Calculated properties

According to r²SCAN+rVV10, from the Fermi surface, hexagonal Ac3ZrSb3Te2 (P63/mcm, hexagonal) has a mean plasma energy ħω_p of 0.83 eV.
At the DFT-r2SCAN level, B2 YCd (Pm-3m) shows a 300 K resistivity of 8-nm-wide square nanowires calculated with the r²SCAN functional of 40.4 μΩ cm.
According to the Bethe-Salpeter equation (on r²SCAN's bands), trigonal MgTiTeO6 (P312, trigonal) has a BSE-calculated electron–hole binding energy of the lowest-lying spin-singlet exciton of 0.861 eV, a first bright exciton energy above S1 of 0.000 meV, a total oscillator strength density of the lowest-lying bright exciton of 0.38 per nm³, a f_osc (first bright exciton, optimal polarization) of 0.6 per nm³ and a singlet–triplet exchange splitting of the lowest exciton of 179.7 meV.
At the r²SCAN+rVV10 level, Cs2PdClF3 (Amm2) shows a density of 4.41 g cm⁻³, an energy above the convex hull of competing phases of -4 meV/atom and a cohesive energy of 3.66 eV atom⁻¹.
According to DFT-r2SCAN, cubic Ti3Te (Pm-3m, cubic) has a density of 6.38 g cm⁻³ and a density of states at the Fermi level of 0.962 per eV per atom.
At the DFT-r2SCAN level, trigonal Ti2Os3Si (P-3m1, trigonal) shows a mean atomic volume of 13.9 A^3/atom.
At the DFT-PBEsol level, tetragonal Ba2AgS2Br2 (I4/mmm, tetragonal) shows a λ⟨ω²⟩ of 121 meV² and a logarithmic average phonon frequency ω_log of 12.2 meV.
At the DFT-r2SCAN level, monoclinic Sr2Pt2In (C2/c, monoclinic) shows a heat of formation of -0.92 eV atom⁻¹.
According to r²SCAN, of the electrons alone, at long wavelengths, As4Te3S3 (Pc) has a birefringence of 0.903 and a n of 3.290.
According to r²SCAN+rVV10, CdCl2-type CdBr2 (R-3m) has a mean atomic volume of 28.8 A^3/atom.
According to DFT-r2SCAN, hexagonal MnRuP (P-62m, hexagonal) has a largest site-resolved magnetic moment of 3.75 μ_B and a magnitude of the spin polarization at the Fermi level of 62 %.
At the r²SCAN+rVV10 level, LiBaAs (P-6m2) shows an effective hole mass mh* along the direction of largest mass of 1.48 m₀, a splitting between the top two valence bands at the VBM of 0.51 eV, a minimum CB to CB+1 separation ΔE_min around the CBM of 1.62 eV, a minimum splitting between the top two valence bands near the VBM of 0.41 eV, an average effective mass of the heavier carrier of 0.28 m₀ and an e–h directional contrast of 1.7.